DFT results

rev-vdW-DF2 gives an ordered monolayer of the alkyne C14H26 (R-C≡CH → RCC* + ½ H2, R = dodecyl) on pristine NiAl(110) (3.46 molecules per square nanometre, with 2 in the computational cell) (remark: this kind of calculation missed its lab check; such changes were mostly too negative) a work-function modification Δϕ due to the coating of -1.37 eV.
r2SCAN+rVV10 on rev-vdW-DF2 geometries predicts that an ordered monolayer of the phosphonic acid C4H11O3P (R-PO(OH)2 → RPO3H* + ½ H2, R = butyl) on bare θ-TaN(0001), Ta termination (3.84 molecules per square nanometre, with 2 in the computational cell) (remark: this kind of calculation missed its lab check; such changes were mostly too negative; a head's P has sunk onto the metal, so it's no plain phosphonate; a proton has passed between the heads, so the equation gives their average form) has a work-function modification Δϕ due to the coating of -2.25 eV.
rev-vdW-DF2 gives an ordered monolayer of the sulfonic acid C4H10O3S (R-SO3H → RSO3* + H*, R = butyl, H* on a surface anion) on bare tetragonal SrTiO3(001), SrO-ended (4.95 molecules per nm², 3 per cell) (remark: this kind of calculation missed its lab check; such changes were mostly too negative) a work function shift ΔΦ on coating (vacuum-level step, excluding band bending) of 1.94 eV.
r2SCAN+rVV10 on rev-vdW-DF2 geometries predicts that an ordered monolayer of C6H6O (R-OH → RO* + H*, R = phenyl, H* on a surface anion) on alpha-phase Al₂O₃ with a clean exposed (11̄02) plane (4.11 molecules per square nanometre, with 2 in the computational cell) (remark: this kind of calculation missed its lab check; such changes were mostly too negative) has a work function shift ΔΦ on coating (vacuum-level step, excluding band bending) of -0.15 eV.
BEEF-vdW on rev-vdW-DF2 geometries gives an ordered monolayer of the carboxylic acid C7HF5O2 (R-COOH → RCOO* + ½ H2, R = pentafluorophenyl) on clean Ir(111) single-crystal surface (3.14 molecules per square nanometre, with 2 in the computational cell) (remark: this kind of calculation missed its lab check; such changes were mostly too negative) a work-function modification Δϕ due to the coating of -0.17 eV.
r2SCAN+rVV10 on rev-vdW-DF2 geometries predicts that an ordered monolayer of C6H6O (R-OH → RO* + ½ H2, R = phenyl) on clean Ru(0001) single-crystal surface (3.97 molecules per square nanometre, with 2 in the computational cell) (remark: this kind of calculation missed its lab check; such changes were mostly too negative; a ring has leant over, and binds through its carbons) has a work-function modification Δϕ due to the coating of -0.97 eV.
optB88-vdW on rev-vdW-DF2 geometries predicts that an ordered monolayer of the thiol C10H5F17S (R-SH → RS* + H*, R = 1H,1H,2H,2H-perfluorodecyl, H* on a surface anion) on clean rutile SnO₂(110) slab (1.86 molecules per square nanometre, with 2 in the computational cell) (remark: this kind of calculation missed its lab check; sensitive to the slab's thickness; such changes were mostly too negative) has a work function shift ΔΦ on coating (vacuum-level step, excluding band bending) of -0.51 eV.
rev-vdW-DF2 predicts that an ordered monolayer of the thiol C6H5F9S (R-SH → RS* + H*, R = 1H,1H,2H,2H-perfluorohexyl, H* on a surface anion) on TiO₂(101) (anatase, clean surface) (3.45 molecules per square nanometre, with 2 in the computational cell) (remark: this kind of calculation missed its lab check; such changes were mostly too negative; protons moved, so the layer isn't quite the equation's product) has a work function shift ΔΦ on coating (vacuum-level step, excluding band bending) of -0.55 eV.
rev-vdW-DF2 gives an ordered monolayer of the phosphonic acid C12H27O3P (R-PO(OH)2 → RPO3H* + ½ H2, R = dodecyl) on bare Nb(110) (4.34 molecules per nm², 1 per cell) (remark: this kind of calculation missed its lab check; such changes were mostly too negative) a work-function modification Δϕ due to the coating of -2.31 eV.
rev-vdW-DF2 predicts that an ordered monolayer of the carboxylic acid C9H18O2 (R-COOH → RCOO* + ½ H2, R = octyl) on clean Pd(111) single-crystal surface (3.81 molecules per square nanometre, with 1 in the computational cell) (remark: this kind of calculation missed its lab check; r2SCAN+rVV10's magnetism here may be an artefact; such changes were mostly too negative) has a work-function modification Δϕ due to the coating of -1.21 eV.
BEEF-vdW on rev-vdW-DF2 geometries predicts that an ordered monolayer of the amine C8H19N (R-NH2 → RNH2*, R = octyl) on clean β-Ga₂O₃(010) (1.46 molecules per square nanometre, with 1 in the computational cell) (remark: this kind of calculation missed its lab check; such changes were mostly too negative) has a work function shift ΔΦ on coating (vacuum-level step, excluding band bending) of -1.14 eV.
rev-vdW-DF2 gives an ordered monolayer of the carboxylic acid C12H24O3 (R-COOH → RCOO* + ½ H2, R = 11-hydroxyundecyl) on clean Al(111) single-crystal surface (4.15 molecules per square nanometre, with 2 in the computational cell) (remark: this kind of calculation missed its lab check; such changes were mostly too negative; a thicker slab binds a little more weakly) a work-function modification Δϕ due to the coating of -2.27 eV.
optB88-vdW on rev-vdW-DF2 geometries gives an ordered monolayer of the carboxylic acid C5H10O2 (R-COOH → RCOO* + H*, R = butyl, H* on a surface anion) on bare wurtzite ZnO(10-10) (3.98 molecules per nm², 2 per cell) (remark: this kind of calculation missed its lab check; such changes were mostly too negative) a work function shift ΔΦ on coating (vacuum-level step, excluding band bending) of -0.55 eV.
rev-vdW-DF2 predicts that an ordered monolayer of the amine C12H27N (R-NH2 → RNH2*, R = dodecyl) on clean Pt(111) single-crystal surface (4.28 molecules per square nanometre, with 2 in the computational cell) (remark: this kind of calculation missed its lab check; such changes were mostly too negative) has a work-function modification Δϕ due to the coating of -3.43 eV.
r2SCAN+rVV10 on rev-vdW-DF2 geometries gives an ordered monolayer of the amine C4H11N (R-NH2 → RNH2*, R = butyl) on clean Rh(111) single-crystal surface (4.6 molecules per square nanometre, with 2 in the computational cell) (remark: this kind of calculation missed its lab check; such changes were mostly too negative) a work-function modification Δϕ due to the coating of -3.16 eV.
rev-vdW-DF2 gives an ordered monolayer of the carboxylic acid C13H10O2 (R-COOH → RCOO* + ½ H2, R = biphenyl-4-yl) on clean Ag(111) single-crystal surface (3.97 molecules per square nanometre, with 2 in the computational cell) (remark: this kind of calculation missed its lab check; such changes were mostly too negative) a work-function modification Δϕ due to the coating of -0.72 eV.
BEEF-vdW on rev-vdW-DF2 geometries predicts that an ordered monolayer of the carboxylic acid C13H26O2 (R-COOH → RCOO* + H*, R = dodecyl, H* on a surface anion) on bare AlN(10-10) (3.24 molecules per nm², 1 per cell) (remark: this kind of calculation missed its lab check; such changes were mostly too negative) has a work function shift ΔΦ on coating (vacuum-level step, excluding band bending) of -1.41 eV.
BEEF-vdW on rev-vdW-DF2 geometries predicts that an ordered monolayer of the thiol C12H26S (R-SH → RS* + ½ H2, R = dodecyl) on clean Cu(110) single-crystal surface (5.58 molecules per square nanometre, with 1 in the computational cell) (remark: this kind of calculation missed its lab check; without the metal adatoms that real thiolates bind; such changes were mostly too negative; a thicker slab binds a little more weakly) has a work-function modification Δϕ due to the coating of -0.53 eV.
r2SCAN+rVV10 on rev-vdW-DF2 geometries predicts that an ordered monolayer of the amine C10H6F17N (R-NH2 → RNH2*, R = 1H,1H,2H,2H-perfluorodecyl) on bare CoSi2(111), ending in a Si-Co-Si trilayer (2.34 molecules per nm², 2 per cell) (remark: this kind of calculation missed its lab check; such changes were mostly too negative) has a work-function modification Δϕ due to the coating of -1.60 eV.
r2SCAN+rVV10 on rev-vdW-DF2 geometries predicts that an ordered monolayer of the carboxylic acid C12H24O2 (R-COOH → RCOO* + H*, R = undecyl, H* on a surface anion) on pristine m-ZrO₂(1̄11) (4.51 molecules per square nanometre, with 2 in the computational cell) (remark: this kind of calculation missed its lab check; such changes were mostly too negative) has a work function shift ΔΦ on coating (vacuum-level step, excluding band bending) of -1.23 eV.
r2SCAN+rVV10 on rev-vdW-DF2 geometries gives an ordered monolayer of the phosphonic acid C12H24F3O3P (R-PO(OH)2 → RPO3H* + ½ H2, R = 12,12,12-trifluorododecyl) on bare Ta(110) (3.72 molecules per nm², 2 per cell) (remark: this kind of calculation missed its lab check; such changes were mostly too negative) a work-function modification Δϕ due to the coating of -1.07 eV.
BEEF-vdW on rev-vdW-DF2 geometries gives an ordered monolayer of the sulfonic acid C8H18O3S (R-SO3H → RSO3* + ½ H2, R = octyl) on clean Au(111) single-crystal surface (3.43 molecules per square nanometre, with 1 in the computational cell) (remark: this kind of calculation missed its lab check; such changes were mostly too negative; without the herringbone reconstruction) a work-function modification Δϕ due to the coating of 0.88 eV.
r2SCAN+rVV10 on rev-vdW-DF2 geometries predicts that an ordered monolayer of the phosphonic acid C12H27O3P (R-PO(OH)2 → RPO3H* + H*, R = dodecyl, H* on a surface anion) on pristine MgO(100) (4.55 molecules per square nanometre, with 2 in the computational cell) (remark: this kind of calculation missed its lab check; such changes were mostly too negative; protons moved, so the layer isn't quite the equation's product; the molecules pull a cation off the surface, and may etch it) has a work function shift ΔΦ on coating (vacuum-level step, excluding band bending) of 0.17 eV.
optB88-vdW on rev-vdW-DF2 geometries predicts that an ordered monolayer of the thiol C7H8S (R-SH → RS* + ½ H2, R = benzyl) on pristine TiN(100) (3.2 molecules per square nanometre, with 2 in the computational cell) (remark: this kind of calculation missed its lab check; such changes were mostly too negative; noisy by about 0.05 eV) has a work-function modification Δϕ due to the coating of 0.99 eV.
rev-vdW-DF2 gives an ordered monolayer of the carboxylic acid C7H6O2 (R-COOH → RCOO* + ½ H2, R = phenyl) on pristine ZrN(100) (4.77 molecules per square nanometre, with 2 in the computational cell) (remark: this kind of calculation missed its lab check; such changes were mostly too negative) a work-function modification Δϕ due to the coating of -0.25 eV.
optB88-vdW on rev-vdW-DF2 geometries gives an ordered monolayer of the alcohol C8H18O (R-OH → RO* + H*, R = octyl, H* on a surface anion) on pristine GaN(101̄0) (4.06 molecules per square nanometre, with 2 in the computational cell) (remark: this kind of calculation missed its lab check; such changes were mostly too negative) a work function shift ΔΦ on coating (vacuum-level step, excluding band bending) of -0.32 eV.
rev-vdW-DF2 gives an ordered monolayer of the thiol C11H22S (R-SH → RS* + ½ H2, R = undec-10-enyl) on pristine RuAl(110) (3.99 molecules per square nanometre, with 1 in the computational cell) (remark: this kind of calculation missed its lab check; r2SCAN+rVV10's magnetism here may be an artefact; such changes were mostly too negative) a work-function modification Δϕ due to the coating of -0.95 eV.
r2SCAN+rVV10 on rev-vdW-DF2 geometries gives an ordered monolayer of the aminosilane C22H49NSi (O-H* + R-SiMe2(NMe2) → O-SiMe2R* + HNMe2, R = octadecyl) on hydroxylated (1̄11) surface of monoclinic HfO₂, with 2.3 terminal and 2.3 bridging OH per square nanometre (2.29 molecules per square nanometre, with 1 in the computational cell) (remark: this kind of calculation missed its lab check; such changes were mostly too negative) a work function shift ΔΦ on coating (vacuum-level step, excluding band bending) of -0.35 eV.
BEEF-vdW on rev-vdW-DF2 geometries gives an ordered monolayer of the carboxylic acid C7H6O2 (R-COOH → RCOO* + ½ H2, R = phenyl) on bare TiC(100) (3.57 molecules per nm², 1 per cell) (remark: this kind of calculation missed its lab check; such changes were mostly too negative) a work-function modification Δϕ due to the coating of -0.63 eV.
r2SCAN+rVV10 on rev-vdW-DF2 geometries predicts that an ordered monolayer of the phosphonic acid C12H27O3P (R-PO(OH)2 → RPO3H* + ½ H2, R = dodecyl) on bare WC(0001), ending in W (3.42 molecules per square nanometre, with 1 in the computational cell) (remark: this kind of calculation missed its lab check; such changes were mostly too negative) has a work-function modification Δϕ due to the coating of -2.70 eV.